When tetragonal ordered FeGe₀.₅Si₀.₅ in P4/mmm, no. 123 is calculated with r2SCAN meta-GGA, the average interband dielectric loss factor ε″ over the 800–2500 nm band is 19.
When monoclinic Pd₈Si₂Sb in C2/m, no. 12 is calculated with r2SCAN meta-GGA, the average interband dielectric loss factor ε″ over the 800–2500 nm band is 27.